Simulation summary

crystal  system  method  remark  result
vitreous GeS2  reaction S-S + HBr → S-Br + H-S of one molecule with one S-S bond, selected S–S bond, r = 2.05 Å, low TS energy, attacked S bound to 1 S and 1 Ge, leaving S bound to 1 S and 1 Ge at 101° to the bond  transition-state theory on r²SCAN+rVV10  not checked against measurements; a learned potential made the glass; other bonds change too; the highest of 2 saddles; no tunnelling or back reaction  log₁₀(k_0/s⁻¹) at 25 °C, with the zero-point term absorbed into the prefactor k_0 13.2; log₁₀ of the elementary-step rate constant in s⁻¹ once the molecule has reached the bond, at 400 °C 5.2; decadic logarithm of the rate in s⁻¹, normalised per bond, with the dissolved molecules in equilibrium with 1 bar of gas at 400 °C 1.4; log₁₀(k_0/s⁻¹) at 400 °C, with the zero-point term absorbed into the prefactor k_0 13.1; log₁₀ of the elementary-step rate constant in s⁻¹ once the molecule has reached the bond, at 900 °C 8.5; decadic logarithm of the rate in s⁻¹, normalised per bond, with the dissolved molecules in equilibrium with 1 bar of gas at 900 °C 3.5
borophosphosilicate glass with three B and two P to 14 Si (modelled as Si28B6P4O75)  reaction P-O + HBr → P-Br + H-O of one molecule with one P-O bond, at one 1.56 Å bond picked as typical, with the attacked P bonded to 4 O, and the leaving O to 1 P and 1 Si at an angle of 138° to the bond  transition-state theory on r²SCAN+rVV10  not checked against measurements; the glass is a bond-switching model; rough, as the saddle's unstable mode wasn't resolved; no tunnelling or back reaction  log₁₀(k_0/s⁻¹) at 25 °C, with the zero-point term absorbed into the prefactor k_0 11.3; log₁₀(k_0/s⁻¹) at 400 °C, with the zero-point term absorbed into the prefactor k_0 11.9; log₁₀(k_0/s⁻¹) at 900 °C, with the zero-point term absorbed into the prefactor k_0 12.0
amorphous SiOCN with 11 at.% H (Si40O40N18C10H14 model)  reaction Si-C + HBr → Si-Br + H-C of one molecule with one Si-C bond, one typical scissile bond of 1.88 Å, first coordination shell of the attacked Si: 2 O, 1 N, 1 C, of the leaving C: 2 H, 2 Si at 106°, 106° and 129° from the bond  transition-state theory on r²SCAN+rVV10  not checked against measurements; the glass is a bond-switching model; rough, as the saddle's unstable mode wasn't resolved; no tunnelling or back reaction  log₁₀(k_0/s⁻¹) at 25 °C, with the zero-point term absorbed into the prefactor k_0 12.2; log₁₀ of the elementary-step rate constant in s⁻¹ once the molecule has reached the bond, at 400 °C -4.2; decadic logarithm of the rate in s⁻¹, normalised per bond, with the dissolved molecules in equilibrium with 1 bar of gas at 400 °C -7.4; log₁₀(k_0/s⁻¹) at 400 °C, with the zero-point term absorbed into the prefactor k_0 11.9; log₁₀ of the elementary-step rate constant in s⁻¹ once the molecule has reached the bond, at 900 °C 2.6; decadic logarithm of the rate in s⁻¹, normalised per bond, with the dissolved molecules in equilibrium with 1 bar of gas at 900 °C -2.0
organosilicate glass (SiCOH) with 25% of the bridging O atoms replaced by CH2 (Si32C16O48H32 supercell)  reaction Si-C + H2S → Si-SH + H-C of one molecule with one Si-C bond, scissile bond of 1.9 Å chosen to give a low-energy product, attacked Si center bearing 1 O and 3 C, departing C bearing 2 H and 2 Si, angled 108°, 109° and 117° from that bond  transition-state theory on r²SCAN+rVV10  not checked against measurements; the glass is a bond-switching model; no tunnelling or back reaction  log₁₀(k_0/s⁻¹) at 900 °C, with the zero-point term absorbed into the prefactor k_0 13.4
a-C:H with 36 at.% H (modeled as C96H54)  reaction C=C + HBr → C(Br)-CH of one molecule with one C=C bond, at one 1.34 Å bond picked for a low transition state, with the attacked C bonded to 3 C, and the double bond's other C to 1 H and 2 C at angles of 119° and 126° to the bond  transition-state theory on r²SCAN+rVV10  not checked against measurements; the glass is a bond-switching model; no tunnelling or back reaction  log₁₀(k_0/s⁻¹) at 25 °C, with the zero-point term absorbed into the prefactor k_0 12.4; log₁₀(k_0/s⁻¹) at 400 °C, with the zero-point term absorbed into the prefactor k_0 12.6; log₁₀(k_0/s⁻¹) at 900 °C, with the zero-point term absorbed into the prefactor k_0 12.7
vitreous GeSe  reaction Ge-Ge + H2 → Ge-H + H-Ge of one molecule with one Ge-Ge bond, representative site, bond length 2.72 Å, first shell of attacked Ge: 2 Se + 1 Ge, first shell of leaving Ge: 2 Se + 2 Ge at 114°, 115°, 127° to the bond  transition-state theory on r²SCAN+rVV10  not checked against measurements; a learned potential made the glass; no tunnelling or back reaction  log₁₀(k_0/s⁻¹) at 900 °C, with the zero-point term absorbed into the prefactor k_0 11.7
vitreous GeO2  reaction Ge-O + CH3OH → Ge-OCH3 + H-O of one molecule with one Ge-O bond, scission of a representative 1.76 Å bond, with 4 O around the attacked germanium and 2 Ge subtending 116° at the leaving oxygen  transition-state theory on r²SCAN+rVV10  not checked against measurements; a learned potential made the glass; the highest of 2 saddles; a higher saddle may lie on the way; no tunnelling or back reaction  log₁₀(k_0/s⁻¹) at 900 °C, with the zero-point term absorbed into the prefactor k_0 13.4